With r2SCAN, we obtain for Cd incorporated on the Ti sublattice in rock-salt titanium(IV) carbide (Fm-3m) (on 1 of 16 sublattice sites) a near-Fermi-level density of states (DOS, window half-width ≈ 0.4 eV) of 0.207 states/eV per atom.
Calculations on the (11-20) surface plane of hexagonal LiBaBi (P63/mmc) (film thickness 9.9 Å) with vdW-DF-cx yield a valence band maximum below the vacuum level of 2.7 eV.
Calculations on PbFCl-type zirconium oxide sulfide with HSE06+D3 yield a calculated energy gap of 1.6 eV.
Calculations on Ba2FeNbO6 (Fm-3m) with HSE06 (remark: not the ground state) yield a net magnetization of 0.5 Bohr magnetons per atom.